Within RPBE on r²SCAN geometries, an interstitial antimony atom (Sb_i) in TiC (Fm-3m, #225) (remark: not checked against measurements; it pushes an atom of C off its site) is found to have a solution energy (against bulk Sb) of 9.01 eV.
Within HISS, F on O's site in amorphous In-Ga oxide (In:Ga = 3:1) (at an O site originally bonded to Ga at 1.82 Å, In at 2.23 Å, In at 2.24 Å) (remark: a learned potential made the glass; not checked against measurements; one site in one model; one of its charges may have a lower form) is found to have a transition level below conduction band (+1/-1) of -1.36 eV.
Within DFT-PBEsol, randomly placed interstitial C atoms in CoSi2 (Fm-3m) (5.8 per 100 lattice sites, begun on the site that a DFT search chose) (remark: the interstitials may not be on their most stable site) is found to have a density of states at the Fermi level of 0.28 states/(eV atom).
Within rev-vdW-DF2, the reaction HfCp2(NH)Cl2* → HfCp2(NH)Cl* + Cl* on Hf/N-terminated HfN(100) (remark: this method missed its lab check; the saddle has no imaginary mode on a rigid slab) is found to have an activation barrier from the adsorbed reactant of 0.33 eV.
the reaction Ti(N(CH3)2)Cl2* → Ti(N(CH3)2)Cl* + Cl* on Si/Ti-terminated C54-TiSi2(131) (axes a < b < c) was studied in optB88-vdW//rev-vdW-DF2 (remark: the same calculation in rev-vdW-DF2 missed its lab check), where its activation barrier from the adsorbed reactant equals 0.85 eV.
A defect pair of a native carbon interstitial and a chlorine substitutional on carbon (C_i–Cl_C) in 4H-SiC (on the hexagonal site of C, net spin 1 μB at charge 0 and 0 μB at charge -1) was studied in DFT-r2SCAN (remark: it has rearranged away from the named sites; such barriers missed their lab check, and real ones can be far lower), where its classical capture barrier from the configuration-coordinate curves (electron capture at charge 0) equals 0.04 eV and its Marcus capture barrier (electron capture at charge 0) equals 0.04 eV.
A Zn atom (with a share of the trapped electrons; neighbours O at 1.96, 1.99 and 2.00 Å; nearest metal Zn at 2.72 Å; 3.24 Å from the defect) at an O vacancy holding one H (charge -1; as H on metal; the missing O was bonded to 2 In and 2 Zn; nearest metals Zn at 1.9 Å, In at 2.1 Å, In at 2.3 Å, Zn at 2.7 Å and Zn at 3.2 Å) in a-In-Zn-O (cation ratio In:Zn = 1:2) was studied in LAK ΔSCF on r²SCAN geometries (remark: not checked against measurements; a learned potential made the glass; it may ionize in a larger cell; metals trap two of the electrons, and in HSE06 such forms are almost never as stable as charge +1; without the cell's charged background, about 0.2 eV higher per unit of positive charge), where its core-level Zn 2p binding-energy shift (relative to its element's mean in the defect-free film) equals -0.58 eV.
Within HSE06 ΔSCF on r²SCAN+rVV10 geometries, an F atom (bonded to Ta, and to Hf of the surface; F-Ta 2.05 Å, F-surface Hf 2.15 Å) of intact adsorbed TaF5 on a-HfO2 (6.7 OH/nm²) (coverage 0.84 per nm²) (remark: not checked against measurements; one small patch, and a learned potential made the glass) is found to have a core-level F 1s binding-energy shift (relative to F bonded to Ta in gaseous TaF5, a mean over 5 such atoms) of -2.71 eV.
Within G0W0@ωB97X-D3(BJ)//ωB97X-D3(BJ), gaseous Si(OMe)3(dmae) (name: (2-dimethylaminoethoxy)trimethoxysilane) is found to have a binding energy of occupied level 7 (counted from the highest, with levels of like energy grouped) of 12.7 eV, a binding energy of occupied level 8 (counted from the highest, with levels of like energy grouped) of 13.0 eV, a binding energy of occupied level 9 (counted from the highest, with levels of like energy grouped) of 13.1 eV, a binding energy of occupied level 10 (counted from the highest, with levels of like energy grouped) of 13.9 eV, a binding energy of occupied level 11 (counted from the highest, with levels of like energy grouped) of 14.3 eV and a binding energy of occupied level 12 (counted from the highest, with levels of like energy grouped) of 14.8 eV.
substitutional F at the O site in amorphous InGaZnO4 (at an O site originally bonded to Zn at 1.91 Å, In at 2.09 Å, In at 2.18 Å, In at 2.27 Å) was studied in DFT-HSE06 (remark: a learned potential made the glass; not checked against measurements; one site in one model), where its Fermi level, counted upwards from the conduction band minimum, at which the ion takes two electrons and parts into a neutral O vacancy and a distant ion (charge +1) equals 0.22 eV.
amorphous indium zinc oxide (In:Zn = 1:5 in atomic ratio) with interstitial oxygen (mean over sites) was studied in HSE06 (relaxed in HSE06) + transition-state theory with r²SCAN prefactors (remark: a learned potential made the glass; not checked against measurements; it may sooner change its charge at most sites; a lower hop is often missed), where its log10 of the lowest-barrier hop's rate per second (charge 0, the O-O bond passes to another pair of O, at 100 °C) equals -5.3, its log10 of the lowest-barrier hop's rate per second (charge 0, the O-O bond passes to another pair of O, at 250 °C) equals 0.0 and its log10 of the lowest-barrier hop's rate per second (charge 0, the O-O bond passes to another pair of O, at 400 °C) equals 2.9.
Within rev-vdW-DF2, the elementary step CHC* → C2* + H* over Al/Rh-terminated RhAl(110) with 15.8 Al adatoms per nm² (1.01 nm² cell) (remark: the surface itself rearranges) is found to have a C-H distance in the transition state (breaking bond) of 1.57 Å, a magnitude of the transition state's imaginary frequency (rigid slab) of 1042 cm-1 and a zero-point correction to the forward barrier of -0.16 eV.
Within DFT-r2SCAN, the Si vacancy at the Frank partial of vacancy type in Si (Fd-3m) (Burgers vector 1/3⟨111⟩, line along ⟨110⟩, fault plane (111), core structure: 5/7 ring, with every atom fourfold, one defect per 15.4 Å of line) (remark: not checked against measurements) is found to have a transition level above the bulk valence band (+1/0, at the core) of 0.27 eV, a transition level above the bulk valence band (+1/0, in the bulk) of 0.03 eV, a transition level above the bulk valence band (0/-1, in the bulk) of 0.56 eV and a transition level above the bulk valence band (-1/-2, in the bulk) of 0.70 eV.
Within DLPNO-CCSD(T)/CBS//B3LYP-D4 plus ωB97M-V/SMD solvation, the aqueous cleavage of the In-P bond of In(OH)2(H2O)-PH2 (a cluster model of InP) by water (no further explicit waters, etchant at 1 mol/L, hydrolysis) (remark: this method missed its lab check; the metal has fewer neighbors than in many solids, so may react far more easily than its film; the metal may hold too few waters; ωB97M-V's barriers on metals are below measured ones) is found to have a Gibbs energy barrier at 25 °C (largest rise from the reactants or any minimum reached first) of 113.5 kJ/mol and a log10 of the Eyring rate per bond in s⁻¹ (25 °C, in pure water) of -7.1.
An N atom (in C3H8N; bonded to 2 C, and to 2 Si of the surface) of the adsorbed product of the step Hf(NEtMe)4 → Hf(NEtMe)3* + NEtMe* on siloxane-bridged bare (0001) termination of α-quartz SiO2 (coverage 0.70 per nm²) was studied in r²SCAN ΔSCF on r²SCAN+rVV10 geometries (remark: not checked against measurements; the product may have lower forms), where its core-level N 1s binding-energy shift (relative to N bonded to 2 C and Hf in gaseous Hf(NEtMe)4) equals 3.48 eV, its initial-state part of the N 1s shift (relative to N bonded to 2 C and Hf in gaseous Hf(NEtMe)4) equals 4.04 eV and its final-state (screening) part of the N 1s shift (relative to N bonded to 2 C and Hf in gaseous Hf(NEtMe)4) equals -0.56 eV.
An interstitial tungsten atom (W_i) in zinc-blende SiGe (an ordered alloy, charge +1, spin 1/2, about C3v symmetry, nucleus: Si with 4 Ge at 2.39 to 2.41 Å, 4.6 Å from the atom with the most spin, mean of 6 alike) was studied in DFT-HSE06 (remark: sensitive to the k-mesh; the isotropic part lacks core polarization), where its principal ²⁹Si hyperfine value (smallest in size) equals 3.97 MHz, its principal ²⁹Si hyperfine value (middle in size) equals 4.27 MHz and its principal ²⁹Si hyperfine value (largest in size) equals 4.95 MHz.
Within LDA on r²SCAN+rVV10 geometries, a free-standing (001) film of 6 cation layers cut from polar orthorhombic (Pca21) Hf0.5Zr0.5O2 (polar axis c, Hf and Zr in alternate planes, at -3% biaxial strain, with 1 × (OH⁻ added on the positive face and H⁺ added on the negative face) per 25 Å² cell) (remark: not checked against measurements; rough, as the bare film leaves this phase) is found to have an energy change from the bare film (per pair of charges put on the faces, taking up H2O, negative if favorable) of -1.098 eV.
An O atom (bonded to 1 In, 1 Ga and 2 Zn; 2.84 Å from the defect) at an O vacancy holding two H (charge 0; as two H on metals; the missing O was bonded to 1 In, 1 Ga and 1 Zn; nearest metals Zn at 2.1 Å, Ga at 2.2 Å, In at 2.6 Å, Ga at 2.8 Å and Zn at 3.1 Å) in amorphous In-Ga-Zn oxide (In:Ga:Zn = 1:4:1) was studied in HSE06 on r²SCAN geometries (remark: such values missed their lab check; a learned potential made the glass), where its quadrupole coupling C_Q of ¹⁷O equals 2.03 MHz.
The reaction AsH3(g) + Cl* → AsH2* + HCl(g) (exchange with a surface group; the molecule's H atom bonds to the surface group's Cl atom, and the rest of the molecule stays on the surface) at a surface Ga atom on otherwise clean GaAs(110) surface (a neighbouring As bears H, 1.35 nm² cell) was studied in r²SCAN+rVV10, where its zero-point correction to the activation barrier (from the adsorbed state) equals -0.06 eV, its zero-point correction to the transition-state energy (relative to the separated reactants) equals 0.00 eV, its zero-point correction to the adsorption energy before reaction equals 0.06 eV and its zero-point correction to the reaction energy (from the separated reactants to the separated products) equals -0.02 eV.
The band of the antisymmetric C-H stretch of CH3 bonded to Si (6 modes per cell) at the reacting site after the step S-H* + SiMe3(NMe2) → S-SiMe3* + HNMe2 on H2S-covered zinc-blende ZnS(110) (one molecule per topmost Zn, degree of dissociation into SH and H equal to 1/3) (1.2 nm² cell) was studied in DFT-PBEsol (remark: the product may have lower forms), where its mean length of the stretching bonds equals 1.104 Å.
Within DFT-HSE06, a defect pair of a magnesium substitutional on aluminum and a carbon substitutional on aluminum (Mg_Al–C_Al) in alpha-Al2O3 (R-3c, #167) (charge +3, spin 3/2, about C1 symmetry, nucleus: O with 3 Al at 1.87 to 2.01 Å, 2.75 Å from the atom with the most spin) (remark: the ground state is unsure) is found to have a principal ¹⁷O hyperfine value (smallest in size) of 17.9 MHz, a principal ¹⁷O hyperfine value (middle in size) of 19.6 MHz, a principal ¹⁷O hyperfine value (largest in size) of -92.3 MHz and a core-polarization part of the isotropic ¹⁷O hyperfine coupling of 31.8 MHz.
the reaction Ru(dmpd)2(g) + 7/9 O3(g) → Ru(s) + 11/6 Hdmpd(g) + 7/6 CO2(g) (Hdmpd: 2,4-dimethyl-1,3-pentadiene, dmpd: 2,4-dimethylpentadienyl) was studied in CCSD(T) with measured sublimation enthalpies, where its reaction enthalpy at 298 K equals -6.91 eV.
Within transition-state theory on RPBE//r²SCAN+rVV10, the reaction N-H* + AlHMe2 → N-AlMe2* + H2 (first ligand exchange) on β-Si3N4(0001) surface with 6.0 NH2/nm² and 6.0 NH/nm² (1.50 nm² cell) (remark: r2SCAN+rVV10 missed its lab check on barriers) is found to have a log10 of the rate of crossing the barrier in s⁻¹ (from the gas at 1 Torr, per free site, 300 °C) of -5.7, a log10 of the rate of crossing the barrier in s⁻¹ (from the gas at 1 Torr, per free site, 400 °C) of -5.0, a log10 of the rate constant of crossing the barrier in s⁻¹ (from the adsorbed state, 100 °C) of -4.3, a log10 of the rate constant of crossing the barrier in s⁻¹ (from the adsorbed state, 200 °C) of -0.7, a log10 of the rate constant of crossing the barrier in s⁻¹ (from the adsorbed state, 300 °C) of 1.7 and a log10 of the rate constant of crossing the barrier in s⁻¹ (from the adsorbed state, 400 °C) of 3.3.
The removal of one surface atom as H2O(g) on hexagonal La2O3(0001) with 11.6 HF nm⁻² adsorbed on the initially clean surface (1.20 nm² cell) was studied in RPBE//r²SCAN+rVV10 (remark: not checked against measurements; a rebuilt layer, which a real surface needn't reach; an upper bound), where its removal energy (at the easiest site found, with any ligands taken from the surface) equals 0.50 eV.